First-principles data

Compound; Symmetry; System; Theory; Remark; Result; observed
InTlSeBr6; I-4, No. 82; -; N12-SX; -; calculated smallest direct gap 2.482 eV; -
Cu5Ag; Cmmm, No. 65; -; EAM (force field); -; bulk modulus 109 GPa; -
NiMnTiHf; P4mm, No. 99; -; DFT-r2SCAN; -; "density of states within about 0.2 eV of the Fermi level 0.653 states/eV per atom; mean Fermi velocity 3.484 10⁵ m/s"; -
BiHgRb2; Cmcm, No. 63; -; MACE-MPA-0 (machine-learned potential); doubtful: it relaxed to a cell whose proportions differ from the given one's by over 8%; energy of formation -0.28 eV per atom; -
Ag2Ir5; I4/mmm; -; DFT-r2SCAN; -; volume 15.0 Å³ per atom; -
MnCo5Pd2; I4/mmm; -; AM05; -; "density of states within about 0.2 eV of the Fermi level 1.121 states/eV per atom; spin polarisation near the Fermi level -63.56 %; largest spin moment on one atom 3.246 μB"; -
ZnIr2Ba2; R-3m, No. 166; -; SevenNet-0 (machine-learned potential); doubtful: it relaxed to a cell whose proportions differ from the given one's by over 8%; volume 36.7 Å³ per atom; -
Mo2TiSiC2; P63/mmc, No. 194; -; DFT-HSE06; -; density of states within about 0.4 eV of the Fermi level 0.414 states/eV per atom; -
Zn7HgS6Se2; P3m1, No. 156; -; PET-OMAD-S (machine-learned potential); without LO-TO splitting; top optical phonon 335 cm⁻¹; -
VTi3C2Si2; Pm, No. 6; -; DFT-PBEsol; -; bulk modulus 173 GPa; -
ZrAgRb2OF5; I4mm, No. 107; -; DFT (LDA); -; energy of formation -2.93 eV per atom; -
AlGa2Ni2; P-3m1, No. 164; -; DFT-HSE06; -; volume 13.6 Å³ per atom; -
InCu2N; R-3m, No. 166; -; SevenNet-l3i5 (machine-learned potential); -; lowest optical phonon at the zone centre (negative if imaginary) 70.74 cm⁻¹; -
Ba3Sr3As4P2; P-62m; -; DFT-r2SCAN; -; "lattice constant a 8.412 Å; lattice constant c 6.419 Å; density 4.375 g/cm³; mean distance to the nearest neighbour 2.821 Å"; -
Al7P2AsSb4; R3m, No. 160; -; DFT-r2SCAN; -; hole mass (harmonic mean over directions) 0.270 m_e; -
BiAg2Ni3; P-6m2, No. 187; -; DFT-r2SCAN; -; lowest optical phonon at the zone centre (negative if imaginary) 23.88 cm⁻¹; -
ordered Ga0.5Al0.5N; P4/mmm, No. 123; -; N12; -; calculated smallest direct gap 2.524 eV; -
KIrSe2; R3m; -; SCAN; -; calculated band gap 1.24 eV; -
SnPd2Lu; Fm-3m, No. 225; -; WC; -; "density of states within about 0.2 eV of the Fermi level 0.444 states/eV per atom; mean Fermi velocity 5.757 10⁵ m/s"; -
FrRbKH3; C2/m; -; DFT-r2SCAN; -; "density 3.481 g/cm³; mean distance to the nearest neighbour 2.963 Å; lattice constant a 22.36 Å; lattice constant b 4.274 Å; lattice constant c 7.417 Å; β of the conventional cell 109.3 °"; -
ZnAl2SeTe3; P1; -0.75% uniaxial strain along [001]; DFT-PBEsol; -; static permittivity 10.7; -
ordered Cd0.625Hg0.375S; P3m1, No. 156; under biaxial strain of -1% in the (0001) plane; PET-MAD-S 1.6+D3(BJ) (machine-learned potential); without LO-TO splitting; top optical phonon 307 cm⁻¹; -
Mg4Hg3Se7; R3, No. 146; -; SOGGA; -; hole mass (harmonic mean over directions) 0.271 m_e; -
Ta2ZrNbN4; Pmm2, No. 25; -; vdW-DF3-opt2; doubtful: it includes the strain energy of another functional's geometry; energy of formation -1.47 eV per atom; -
Zn2Si2AsP3; C2, No. 5; -; DFT-r2SCAN; -; "density 3.774 g/cm³; mean distance to the nearest neighbour 2.295 Å; lattice constant a 11.87 Å; lattice constant b 5.424 Å; lattice constant c 5.442 Å; β of the conventional cell 117.0 °"; -
silver bismuthate; C2/m, No. 12; -; DFT-r2SCAN; -; "density 7.921 g/cm³; mean distance to the nearest neighbour 2.161 Å; lattice constant a 5.718 Å; lattice constant b 9.784 Å; lattice constant c 6.096 Å; β of the conventional cell 116.2 °"; AgBiO3 (ilmenite-type, R-3): density = 8.18 g/cm³ (296 K, from unit cell, neutron powder diffraction)
TaMo4; I4/m; +2.4% biaxial strain in the (001) plane; DFT-r2SCAN; -; calculated band gap 0.00 eV; -
Cu8RhNi; P2/m, No. 10; -; HISS; -; calculated band gap 0.00 eV; -
germanium diphosphide; Pa-3, No. 205; pressure: 16 GPa; vdW-DF3-opt2; -; density of states within about 0.4 eV of the Fermi level 0.189 states/eV per atom; -
A15 AuNb3; -; under biaxial strain of -0.5% in the (110) plane; DFT-PBEsol; -; "density of states within about 0.2 eV of the Fermi level 1.377 states/eV per atom; energy relative to the unstrained cell 0.708 meV/atom; mean in-plane stress, positive in tension -1.454 GPa"; -
Lu2IClBr4; P1, No. 1; lattice parameters set to In2IClBr4 values; r2SCAN+D3(BJ); without LO-TO splitting; top optical phonon 247 cm⁻¹; -
MgSiSb2; I-42d; -; DFT-HSE06; -; calculated band gap 1.48 eV; -